Computed values

| Crystal | Space group | System | Method | Remark | Result |
|---|---|---|---|---|---|
| monoclinic zirconium(IV) oxide | - | C_O, charge -1, spin 1/2, on the O site with 4 Zr at a mean 2.21 Å, about C1 symmetry, nucleus: C with 4 Zr at 2.17 to 2.28 Å, part of the defect and with the most spin | r2SCAN on HSE06 geometries | this charge is never the stable one | Voronoi spin population of the atom 0.683 electrons |
| HfO2 (hafnium(IV) oxide) | Pca21, No. 29 | Si_Hf, charge -1, spin 1/2, about C1 symmetry, nucleus: Si with 3 O at 1.68 to 1.71 Å, part of the defect and with the most spin | HSE06 hybrid DFT | the electron may be partly the host's own | Voronoi spin population of the atom 0.601 electrons; PAW-sphere s spin population of the atom 0.189 electrons; p-orbital spin population in the atom's PAW sphere 0.169 electrons; d-projected spin magnetization within the atom's PAW sphere 0.007 electrons |